Task: estimate the HISS result for SrCu2Ga [C2/m].
Answer: electronic DOS in a window of about ±0.2 eV centered on the Fermi energy 0.378 states/eV per atom and average electron speed at the Fermi level 7.653 10⁵ m/s

Task: estimate the hybrid DFT (HSE06) result for aluminum diboride (AlB2) [P6/mmm] (+2.4% strain along the [11-20] axis, no transverse cell relaxation).
Answer: electronic DOS in a window of about ±0.2 eV centered on the Fermi energy 0.107 states/eV per atom, E_strained − E_unstrained 8.467 meV per atom and stress along the uniaxial loading direction (positive for tension) 12.98 GPa

Q: What does DFT-PBEsol give for Heusler YCu2In [Fm-3m]?
A: The electronic DOS in a window of about ±0.2 eV centered on the Fermi energy is 0.346 states/eV per atom, the average electron speed at the Fermi level is 6.580 10⁵ m/s, the VRH shear modulus G is 42.87 GPa, the E_VRH is 112.1 GPa, the C11 is 142.1 GPa and the C12 is 74.88 GPa.

Task: estimate the DFT (r2SCAN) result for TiRuAuPt [Pmmm] (constrained to the TiRuIrPt lattice).
Answer: electronic DOS in a window of about ±0.2 eV centered on the Fermi energy 0.629 states/eV per atom, average electron speed at the Fermi level 3.562 10⁵ m/s, isotropically averaged Drude plasma energy 4.349 eV and (ρλ)_avg over directions 11.21 10⁻¹⁶ Ω m²